Calculated properties

1. C26 Th6 Zr21 (Fm-3m, No. 225): PBEsol bulk modulus 194 GPa
2. P1 S3 Sb1 (P2<sub>1</sub>/c, No. 14): r2SCAN+rVV10 bulk modulus 20 GPa